Computed values

| Crystal | Space group | Case | Functional | Remark | Result |
|---|---|---|---|---|---|
| uncovered (111) face of rhodium | - | band of the antisymmetric deformation of CH3 bonded to O (2 modes per cell) at the reacting site before the step OMe* + H* → MeOH (earlier: MeOH dissociates at a bond to H), 1.0 nm² cell | DFT (PBEsol) | not checked against measurements | IR intensity per cell with the field normal to the surface 0.0 km/mol |
| 4H-silicon carbide | P63mc, No. 186 | S–Mg defect pair (S(C)–Mg(Si)), 4H polytype, charge +1, spin 1/2, on the quasi-cubic site of C and the quasi-cubic site of Si, about C1 symmetry, nucleus: C with 4 Si at 1.88 to 1.90 Å, 2.84 Å from the atom with the most spin | PBEsol on HSE06 geometries | - | isotropic ¹³C hyperfine coupling constant 7.42 MHz; dipolar ¹³C hyperfine coupling constant T (A∥ = a_iso + 2T) 9.52 MHz; local spin population from Voronoi analysis 0.085 electrons |
| amorphous In-Zn mixed oxide with a molar In-to-Zn ratio of 5:1 | - | In atom (bonded to 5 O; 3.82 Å from the defect) at interstitial H (charge +1; as a hydroxyl; nearest metals Zn at 2.5 Å, In at 2.6 Å, In at 2.7 Å, In at 2.9 Å and In at 3.1 Å) | HSE06 on r²SCAN geometries | such values missed their lab check, which had only other elements; a learned potential made the glass | ¹¹⁵In NQCC (C_Q) 168 MHz |
| GaMe3 adsorbed on bare Nb(110) | - | coverage 0.81 per nm², reacted: split into GaCH3 (on Nb) and 2 × CH3 (on Nb), 2 Ga-C bonds opened | rev-vdW-DF2 | the same calculation in r2SCAN+rVV10 missed its lab check; other products may be lower | energy of reactive adsorption from the gas phase, negative for exothermic adsorption -3.20 eV |
| the fcc Cu(111) / 28.6 O atoms per nm² / fcc Cu(111) junction | - | listed from the bottom up, close-packed rows parallel, the two leads twinned | r2SCAN meta-GGA | an idealized interface; a lower structure may exist | Bader charge of interlayer O, averaged over atoms -1.14 e; minimum O-Cu distance 1.82 Å |
| zinc blende boron nitride | - | La incorporated on the B sublattice (La(B)), charge +2 | HSE06 (partly with r²SCAN force constants) + T-matrix | not checked against measurements; the defect's scattering is probably a little low; a charged defect's resonance can depend on the cell's size; from a small supercell, whose images affect the defect strongly | ν_res, lowest resonant scattering frequency of phonons, sharp or broad, from phase shifts 4.7 THz |
| amorphous SiO2 surface bearing 4.1 OH groups per nm² | - | reaction O-H* + O-GeF3* → (O)2GeF2* + HF (later ligand exchange; following O-H* + GeF4 → O-GeF3* + HF; the grafted Ge is bonded to one O and one OH of the surface), 1.45 nm² cell | ωB97M-V//r²SCAN+rVV10 | r2SCAN+rVV10 missed its lab check on barriers; one patch of a glass that a learned potential made | activation energy 1.04 eV; activation energy of the reverse reaction starting from the adsorbed products 0.62 eV |
| an O vacancy with added H near the interface of amorphous La2O3 on amorphous SiO2 | - | 1.8 Å into the amorphous La2O3 from interface 1 | HISS | one site in one model; the defect moves or rebonds away from this site; a lower structure may be missing; the passivant doesn't stay bonded at the defect; includes a wider rearrangement of the stack; an unsure charge correction; not checked against measurements | energy required to remove the H atom to a free atom, with the Fermi level at the VBM of amorphous La2O3 5.91 eV; binding energy Eb referenced to an isolated H atom, positive for a bound state, for the Fermi level at the middle of the amorphous La2O3 band gap 3.23 eV |
| bare GaP(110) surface | - | reaction Te (adatom) + P (top layer) → Te (top layer) + P (adatom) (an adatom's exchange into the top layer), 1.25 nm² cell | RPBE//r²SCAN+rVV10 | not checked against measurements | energy change of the reaction 0.46 eV |
| ordered Hf0.5Zr0.5O2 | Cmmm, No. 65 | interstitial Pt atom (Pt(i)) | DD-RSH-CAM | a lower state may be missing; spin-orbit coupling matters here, and is left out; less sure for a partly filled d or f shell; the carriers may be the host's own; a charge may not be stable; this method missed its lab check | ε(4-/2-) − Ev 5.78 eV; Ec − ε(4-/2-) 0.74 eV |
| SiO2 on a Si(001) substrate (model #2) | - | Si dangling bond (backed by three Si, a model of the Pb1 centre) near the interface, 1.1 Å into the Si from interface 2, total charge 0, reaction: Si• + H2O → Si-OH + H | r2SCAN meta-GGA | one path at one site in one model; the released atom ends up bonded, not free; not checked against measurements | forward barrier height 0.83 eV; reverse activation energy 0.72 eV; reaction energy 0.11 eV |
| amorphous In-Ga-Zn oxide (In:Ga:Zn = 1:2:1) | - | O atom (bonded to 2 In and 2 Ga at 1.94 to 2.35 Å), defect-free, quenched sample 6 | LAK on r²SCAN geometries | such values missed their lab check; a learned potential made the glass | NQCC C_Q for ¹⁷O 2.38 MHz |
| reaction NiCp2* + O* → Ni(Cp)* + cyclo[CH(O)CHCHCHCH]* on Ni(111) | - | - | harmonic transition-state theory on rev-vdW-DF2 | this method missed its lab check on barriers; the program warned about an electronic state; the path may rise further; a lower path, on which other bonds change too, may exist; only an estimate, as no saddle converged | log10(kf/s⁻¹) at 200 °C, per site at unit coverages 9.1; log10(kf/s⁻¹) at 300 °C, per site at unit coverages 9.6; log10(kf/s⁻¹) at 400 °C, per site at unit coverages 10.0; log10 of the reverse rate constant in s⁻¹ at 300 °C, per site at unit coverages 4.7 |
| third transition state in the aqueous cleavage of the Si-H bond of SiF3-H by HF2⁻ with NH4⁺ | - | 3 further explicit waters, etchant at 1 mol/L, its parts already together, associative path; at this point: Si-O breaks and H transfer | ωB97M-V/SMD//B3LYP-D4 | - | Si-H Wiberg bond order (bond to the leaving group) 0.82; IAO partial charge of the central Si 1.79 e; IAO partial charge of the leaving hydrogen atom -0.26 e |
| rhombohedral bismuth telluride | - | Na incorporated on the Bi sublattice (Na(Bi)) | HSE06 + a hydrogenic model with r²SCAN's band mass | spin-orbit coupling matters here, and is left out; this method missed its lab check | ε(-/0) − Ev 0.00 eV; Ec − ε(-/0) 0.86 eV; ε(2-/-) − Ev 0.00 eV; Ec − ε(2-/-) 0.86 eV |
| O vacancy in amorphous In–Al–Zn–O with a cation ratio In:Al:Zn of 3:1:2 | - | Fermi level at the conduction band minimum, against ½O2 | HSE06 (relaxed in HSE06) | a learned potential made the glass; not checked against measurements; some of its traps are shallow in r2SCAN, and may ionise in a larger cell | std. dev. of formation energy over sites, q = 0 0.83 eV |
| gaseous Hf(NEtMe)4 | - | name: tetrakis(ethylmethylamido)hafnium (TEMAH) | binary-encounter-Bethe (BEB) theory on G0W0 levels//ωB97X-D3(BJ) | not checked against measurements | total electron impact ionisation cross-section at 50 eV 50.3 Å²; total electron impact ionisation cross-section at 70 eV 52.8 Å²; total electron impact ionisation cross-section at 100 eV 51.0 Å²; total electron impact ionisation cross-section at 200 eV 40.1 Å²; total electron impact ionisation cross-section at 500 eV 23.4 Å²; total electron impact ionisation cross-section at 1000 eV 14.1 Å² |
| zirconium silicate (ZrSiO4) | I41/amd, No. 141 | missing O atom (v(O)), net spin 0 μB at charge 0 and 1 μB at charge -1 | HISS | such values missed their lab check | reorganization energy in charge state 0, from the optimized geometry of charge state -1 0.91 eV; mean number of phonons emitted (Huang–Rhys factor) on relaxing in charge state 0 from the charge -1 geometry 17; effective vibrational quantum ħΩ at charge 0 along the generalized coordinate Q between charge states 0 and -1 46 meV; reorganization energy in charge state -1, from the optimized geometry of charge state 0 0.89 eV; mean number of phonons emitted (Huang–Rhys factor) on relaxing in charge state -1 from the charge 0 geometry 17; effective vibrational quantum ħΩ at charge -1 along the generalized coordinate Q between charge states 0 and -1 44 meV |
| glassy Hf2Si2O5N2 | - | reaction Si-N + HBr → Si-Br + H-N of one molecule with one Si-N bond, lowest found in a search over such bonds | r²SCAN+rVV10 | barely checked against measurements; a learned potential made the glass; probably about 0.2 eV too low, to judge by coupled cluster on molecules; the search is unsure in glasses with a metal; the molecule may have easier ways to react; the attacked bond doesn't fully break; a higher saddle may lie on the way | transition-state energy relative to the gas-phase molecule and pristine glass 1.78 eV |
| α-quartz germanium dioxide | P3121, No. 152 | Hf–F defect pair (Hf(Ge)–F(O)), charge 0, spin 1/2, about C1 symmetry | PBEsol on HSE06 geometries | this charge is never the stable one | total spin population on the F atoms 0.11 electrons; total spin population on the Ge atoms 0.43 electrons; total spin population on the Hf atoms 0.05 electrons; total spin population on the O atoms 0.41 electrons |
| cubic Y2O3 | Ia-3 | Al on Y's site next to N on O's site, in its lowest form at each charge | r2SCAN meta-GGA | the supercell may bias an open shell's anisotropy; not checked against measurements | minimum eigenvalue of the elastic dipole tensor P(q = +2), electron chemical potential at the VBM (positive for a defect that expands the host) -11.0 eV; middle eigenvalue of the elastic dipole tensor, charge state +2, EF at the valence band maximum (positive for lattice expansion) -3.2 eV; largest elastic dipole eigenvalue at charge +2, Fermi energy at the valence-band maximum (positive if the lattice expands) 3.1 eV |
| (2×2)-O_hcp/Ru(0001) at θ_O = 0.25 | - | surface Ru atom (bonded to 9 Ru, and to C of the adsorbate; 1.1 Å below the adsorbate-free surface's top heavy atom) beside intact adsorbed CpH, coverage 0.99 per nm² | PBEsol ΔSCF on r²SCAN+rVV10 geometries | its lab check passed, but had no case like this; a bond of the surface opens | Ru 3d5/2 core-level binding energy relative to EF (calibrated against one experimental peak) 279.65 eV; Ru 3d5/2 binding energy shift relative to the substrate peak -0.34 eV |
| Σ9(221)[1-10] STGB in CsCl-type NiAl with Mn substituted for Ni | - | 1.35 solute atoms per nm² | PBEsol + Landauer transport | the same calculation in r2SCAN missed its lab check on pure metals' clean boundaries; a lower structure may exist; what a magnetic solute adds depends strongly on the functional; may not be converged | spin-up resistance-area product 2.02 fΩ m²; specific resistance for spin-down electrons 2.26 fΩ m² |
| TiB2 | P6/mmm | N migration by the interstitial mechanism, in the fastest direction, along [001] | r²SCAN + harmonic transition-state theory | not checked against measurements; one hop wasn't confirmed by a DFT saddle, so a barrier may be higher; most of the impurity would be trapped at vacancies, so a measured diffusivity would be lower; reaching this path from the most stable site may cost more | common logarithm of the diffusion constant in m² s⁻¹ at 100 °C -12.2; common logarithm of the diffusion constant in m² s⁻¹ at 400 °C -10.0; common logarithm of the diffusion constant in m² s⁻¹ at 800 °C -9.0; activation energy for diffusion from the Arrhenius slope at 400 °C 0.36 eV; log10 of the diffusion pre-exponential factor D0 (m²/s) at 400 °C -7.3 |